DFT results

HISS gives ordered Mg$_{0.5}$Zn$_{1.5}$Pt (P6/mmm) (remark: without LO-TO splitting) a top zone-centre optical mode of 289 cm^-1.
DFT-PBEsol gives Zn$_{3}$Ca$_{2}$ (Immm) (remark: without LO-TO splitting) a top zone-centre optical mode of 197 cm^-1.
rev-vdW-DF2 gives ordered PbSnSe$_{0.5}$Te$_{1.5}$ (R3m) (+1% biaxial strain parallel to (0001)) a cell volume per atom of 32.3 Å³/atom.
DFT-HSE06 predicts that EuLaBa$_{10}$ (I4/mmm) has a ΔE$_{f}$ of 0.05 eV per atom.